Simulation summary

Calculations on hexagonal BN(0001) with a HfS$_2$(0001) overlayer with r2SCAN+rVV10 with HSE06 band edges yield a valence offset (film less substrate) of -0.126 eV and a conduction offset (film less substrate) of -3.80 eV. With r2SCAN+rVV10 with HSE06 band edges, we obtain for I41/a CaWO4(001) on Fd-3m Si(100) a valence offset (film less substrate) of -5.06 eV and a conduction offset (film less substrate) of -0.594 eV. Calculations on CaMg$_2$Sb$_2$(0001) with a Na$_2$S(111) overlayer with r2SCAN+rVV10 with HSE06 band edges yield a valence offset (film less substrate) of -2.64 eV and a conduction offset (film less substrate) of -0.228 eV. With r2SCAN+rVV10 with HSE06 band edges, we obtain for BAs(110) with a MgAl$_2$O$_4$(110) overlayer a valence offset (film less substrate) of -4.23 eV and a conduction offset (film less substrate) of 1.29 eV. With r2SCAN+rVV10 with HSE06 band edges, we obtain for SiC(110) [F$\bar{4}$3m] with a ZnO(10$\bar{1}$0) overlayer, coincidence cell 3 a valence offset (film less substrate) of -1.71 eV and a conduction offset (film less substrate) of -1.41 eV. When the interface of SiC with ZnO is measured, the valence band offset is 1.61 eV (in size, film, on 4H-SiC, type-II). When the interface of SiC with ZnO (wurtzite) is measured, the conduction band offset is 1.01 eV (in size, film, on 6H-SiC, type-II, XPS). With r2SCAN+rVV10 with HSE06 band edges, we obtain for ScVO$_4$(101) with a ZnV$_2$O$_6$(10$\bar{1}$) overlayer a valence offset (film less substrate) of -0.130 eV and a conduction offset (film less substrate) of -0.685 eV. Calculations on La$_2$SiO$_5$(100) with a RbI(100) overlayer with r2SCAN+rVV10 with HSE06 band edges yield a valence offset (film less substrate) of 0.731 eV and a conduction offset (film less substrate) of -0.905 eV. With r2SCAN+rVV10 with HSE06 band edges, we obtain for R-3m Sr2NBr(10-14) on P63/m Si3N4(10-10) a valence offset (film less substrate) of 1.97 eV and a conduction offset (film less substrate) of -0.941 eV. With r2SCAN+rVV10 with HSE06 band edges, we obtain for P41212 SiO2(100) on P-1 HfZrO4(101) [baddeleyite (-101)] a valence offset (film less substrate) of -0.241 eV and a conduction offset (film less substrate) of 1.95 eV. Calculations on F-43m AlAs(110) on P-4m2 AlGaAs2(100) [zincblende (110)] with r2SCAN+rVV10 with HSE06 band edges yield a valence offset (film less substrate) of -0.309 eV and a conduction offset (film less substrate) of -0.0788 eV. Calculations on LaScO$_3$(001) with a NaBr(110) overlayer with r2SCAN+rVV10 with HSE06 band edges yield a valence offset (film less substrate) of -1.25 eV and a conduction offset (film less substrate) of -1.75 eV. With r2SCAN+rVV10 with HSE06 band edges, we obtain for InF$_3$(01$\bar{1}$2) with a TiS$_2$(0001) overlayer a valence offset (film less substrate) of 4.39 eV and a conduction offset (film less substrate) of -1.43 eV. Calculations on KErS$_2$(0001) with a CaS(100) overlayer with r2SCAN+rVV10 with HSE06 band edges (remark: 4f levels left out) yield a valence offset (film less substrate) of -2.78 eV and a conduction offset (film less substrate) of -2.58 eV. Calculations on AlAs(110) with a BeF$_2$(10$\bar{1}$1) overlayer with r2SCAN+rVV10 with HSE06 band edges yield a valence offset (film less substrate) of -6.40 eV and a conduction offset (film less substrate) of 2.68 eV. Calculations on Ge$_2$Sb$_2$Te$_5$(0001) with a MgI$_2$(0001) overlayer, coincidence cell 2 with r2SCAN+rVV10 with HSE06 band edges yield a valence offset (film less substrate) of -2.16 eV and a conduction offset (film less substrate) of 1.64 eV. With r2SCAN+rVV10 with HSE06 band edges, we obtain for BaO(100) with a LiF(100) overlayer, coincidence cell 2 a valence offset (film less substrate) of -4.67 eV and a conduction offset (film less substrate) of 3.95 eV.